{"compound": "La2Ir4ZnGe3", "space_group": "P-4m2", "system": "Ga substituting for Zn, 1 in 4", "method": "PET-OMAD-S (machine-learned potential)", "substitution energy [eV]": -0.4}
{"compound": "M'-type YTaO₄", "system": "substitutional indium on the tantalum site, 1/4 substitution", "method": "r2SCAN+D3(BJ)-ATM", "substitution energy [eV]": 9.3}
{"compound": "cubic Laves phase EuPt₂", "system": "substitutional iridium on the platinum site, 1/16 substitution", "method": "DFT (PBEsol)", "substitution energy [eV]": 0.7}
{"compound": "PbSn3S4", "space_group": "Pm", "system": "Br substituting for S (site 3 of 4), 1 in 16", "method": "r2SCAN+rVV10", "substitution energy [eV]": 0.5}